Formula	System	Method	Remark	Isotropic ⁹¹Zr hyperfine coupling a [MHz]
baddeleyite (ZrO2)	Ru_Zr, charge 0, spin 1, about C1 symmetry, nucleus: Zr with 7 O at 2.06 to 2.30 Å, 3.34 Å from the atom with the most spin	HSE06	hardly checked against measurements for such a metal; the isotropic part is numerically unsure by about 3 MHz; the isotropic part lacks core polarization	-7.36